DFT results

Formula, Symmetry, Case, Functional, Remark, Result
Sc₂CuZn₃, #166, -, rSCAN, doubtful: it includes the strain energy of another functional's geometry, E_f -0.4 eV/atom
TiRhCu, #15, "(010) biaxial strain, ε = +4.5%", AM05, -, calculated band gap Eg 0.0 eV